Si substituting for N in InGaNAs in Pmc21 (1 in 8) was studied in HSE06, where its computed energy of the lowest unoccupied state relative to the highest occupied state equals 0.109 eV, its net spin magnetic moment per cell equals 1 μ_B and its highest spin magnetic moment among all atomic sites equals 0.195 μ_B. Within r²SCAN+rVV10, indium on the cadmium site (site 1 of 8) in ordered CdS₀.₇₅Se₀.₂₅ in R3m, rhombohedral (substitution level 1/24) is found to have a computed energy of the lowest unoccupied state relative to the highest occupied state of 0.000 eV.